Calculated properties

low-density a-InGaZnO4 (ρ = 4.75 g/cm³), O atom (bonded to 1 In, 1 Ga and 1 Zn; 2.32 Å from the defect) at interstitial H (charge -1; as a hydroxyl; nearest metals In at 2.5 Å, Zn at 2.5 Å, In at 2.8 Å, Ga at 2.9 Å and In at 3.0 Å) | r²SCAN (remark: such values missed their lab check; a learned potential made the glass; metals trap two of the electrons, and in HSE06 such forms are almost never as stable as charge +1) | ¹⁷O QCC (C_Q): 5.17 MHz | EFG asymmetry parameter η: 0.38
α-arsenic triselenide, Cl_Se defect, 4e position, CN = 2 (As), average neighbour distance 2.41 Å | DD-RSH-CAM (remark: this method missed its lab check on levels) | zero-phonon line (ZPL) for hole capture at q = 0: 1.15 eV | reorganization energy for hole capture by the q = 0 defect: 0.54 eV | ⟨ħω⟩ (h⁺ capture, initial q = 0): 12 meV | S (Huang–Rhys, lower bound) for h⁺ capture at q = 0: 43.5 | ΔE_b (classical, nonradiative hole capture, q = 0): 0.17 eV | PL band maximum ħω_max for radiative capture of a VBM hole in charge state 0: 0.61 eV
zinc-blende GaP (F-43m), Mo on Ga's site, in the growth that favours it most, with chemical potentials relative to the elements of -1.16 eV for Mo and -0.8 eV for Ga | r²SCAN with HSE06 band edges (remark: not checked against measurements) | formation energy at the VBM for charge state +1: 1.73 eV | formation energy at the VBM for charge state 0: 2.68 eV | formation energy at the VBM for charge state -1: 4.07 eV | formation energy at the VBM for charge state -2: 6.50 eV | formation energy at the VBM for charge state -3: 9.26 eV | formation energy (E_F = E_g/2): 2.68 eV
CH3CH2C(O)CHCCHCH + O → CH3CH2C(O)CHCCHC + OH reaction with all species adsorbed on Ir(211) | harmonic transition-state theory on RPBE//rev-vdW-DF2 | base-10 logarithm of the per-site forward rate constant in s⁻¹ at 200 °C and unit coverages: -4.5 | base-10 logarithm of the per-site forward rate constant in s⁻¹ at 300 °C and unit coverages: -1.5 | base-10 logarithm of the per-site forward rate constant in s⁻¹ at 400 °C and unit coverages: 0.7 | log10 of the backward rate constant in site⁻¹ s⁻¹ at 300 °C and unit coverages: -1.6
a 6-layer stack of MoSe2 in AbA BcB CaC AbA BcB CaC stacking, sites lettered from the bottom, anions in capitals | r²SCAN+rVV10 (remark: not checked against measurements) | mean on-site electrostatic potential of layer 5 with respect to that of layer 4 (layers labeled from the bottom): -50.5 mV | upward e⁻ transfer (layer 4 → layer 5): 1.53 ×10¹² cm⁻² | mean on-site electrostatic potential of layer 6 with respect to that of layer 5 (layers labeled from the bottom): -56.0 mV | upward e⁻ transfer (layer 5 → layer 6): 1.57 ×10¹² cm⁻²
beta-Si3N4 (P63/m), As on Si's site, charge -3 | r²SCAN | Bader charge of one Si atom 3.9 Å from the defect center: 3.07 e
clean W(110), bis(cyclopentadienyl)dimethylhafnium adsorbed on a full inhibitor layer of butanethiol (bound by BuSH → C4H9* + S* + ½ H2; 2.7 per nm²), surface cell area 1.48 nm², p = 10 Pa | transition-state theory on r²SCAN+rVV10 (remark: not checked against measurements; with estimated vibrations) | log10 θ_eq of the intact molecule at 250 °C, neglecting reactions: -7.3
Y2Cu2In (P4/mbm, no. 127), r2SCAN-optimized geometry | HSE06 + Boltzmann transport with a constant mean free path (remark: the same calculation in r2SCAN missed its lab check) | ordinary Hall effect (OHE) coefficient in a weak a-axis magnetic field at 295 K (negative for electrons): 0.973 ×10⁻¹⁰ m³/C | ordinary part of the weak-field Hall coefficient at 295 K for H//c (R_H < 0 if electron-like): 2.22 ×10⁻¹⁰ m³/C | direction-averaged ordinary low-field Hall coefficient R_H at 295 K (negative for electrons): 1.39 ×10⁻¹⁰ m³/C
nickel monosilicide (Pnma, no. 62), MnP-type, b < a < c, uniaxial tension along [010], all other stress components relaxed | r²SCAN | length of the most stretched Si–Si bond at 0% tensile strain: 2.646 Å | length of the most stretched Si–Si bond at 1% tensile strain: 2.655 Å | length of the most stretched Si–Si bond at 2.5% tensile strain: 2.671 Å | length of the most stretched Si–Si bond at 5% tensile strain: 2.700 Å | length of the most stretched Si–Si bond at 7.5% tensile strain: 2.732 Å | length of the most stretched Si–Si bond at 8.8% tensile strain: 2.747 Å
clean Mo(110), reaction MoO2Cl2 → MoOCl2* + O* at a full inhibitor layer of aniline (bound by aniline → C6H6N* + ½ H2; 2.6 per nm²), surface cell area 1.54 nm², p = 10 Pa | transition-state theory on optB88-vdW//r²SCAN+rVV10 (remark: not checked against measurements; the adsorbed precursor is ionized, so this holds only at about one per cell; the inhibitors move aside, over an unknown barrier; with estimated vibrations) | Arrhenius parameter E_a for the rate constant from the adsorbed state at 400 °C: 0.62 eV | log10 of the first-order rate constant for reaction of the adsorbed species, in s⁻¹, at 400 °C: 6.8 | log10 of the site-normalized forward reaction rate in s⁻¹ at 400 °C, treating the reaction as irreversible: 2.1
a free-standing (100) film of 2 cation layers cut from cubic (fluorite, Fm-3m) CeO2, bare | r²SCAN+rVV10 (remark: not checked against measurements; it may have no barrier to the lower form; only metastable; the k-mesh can miss a band edge) | E_EA from the bulk CB edge on the high-vacuum-level side of the film: 4.47 eV | bulk-based EA of the surface with the lower E_vac: 4.43 eV
polar orthorhombic (Pca21) ZrO2 with Sn on 3.12% of the cation sites and uncompensated vacancies on 1.56% of the O sites, stress-free, one quasi-random Zr31SnO63 cell, uniform polarization reversal through the tetragonal structure | r²SCAN+rVV10 (remark: not checked against measurements) | barrier height for polarization switching: 40.0 meV per formula unit | ΔE(reversed − initial), same dopant site occupancy: 28.4 meV per formula unit | ½ΔP on switching, c-axis component: 48.6 μC/cm²